## α-quartz SiO$_{2}$ [P3$_{2}$21], Zr at the Si position paired with the H interstitial, charge 0, spin 1/2, about C1 symmetry, nucleus: O with 2 Si at 1.61 to 1.62 Å, 3.36 Å from the atom with the most spin
HSE06 results
remark: this charge is never the stable one
principal ¹⁷O hyperfine value (smallest in size): -14.9 MHz
principal ¹⁷O hyperfine value (middle in size): -14.9 MHz
principal ¹⁷O hyperfine value (largest in size): -18.8 MHz
core-polarization part of the isotropic ¹⁷O hyperfine coupling: 0.55 MHz

## ferroelectric orthorhombic HfO$_{2}$, Si at the Hf position, charge -1, spin 1/2, about C1 symmetry, nucleus: O with 1 Si at 1.71 Å and 2 Hf at 2.11 to 2.23 Å, 1.71 Å from the atom with the most spin
HSE06 results
remark: the electron may be partly the host's own
principal ¹⁷O hyperfine value (smallest in size): -44.7 MHz
principal ¹⁷O hyperfine value (middle in size): -45.6 MHz
principal ¹⁷O hyperfine value (largest in size): -68.3 MHz
core-polarization part of the isotropic ¹⁷O hyperfine coupling: 5.09 MHz